Ge2Sn4Se5Te (space group P3m1); DFT-r2SCAN; atomic volume: 27.3 Å³ per atom
Sc3S4 (space group I4/mmm), +0.8% biaxial strain in the (100) plane; r2SCAN+D3(BJ); atomic volume: 19.6 Å³ per atom
Na4Be4AsP3 (space group I4mm), at 3 GPa; DFT-r2SCAN; atomic volume: 15.3 Å³ per atom
SnGe5N8 (space group F-43m), biaxially strained by -1.6% in the (001) plane; PET-MAD-S 1.6 (machine-learned potential); atomic volume: 10.3 Å³ per atom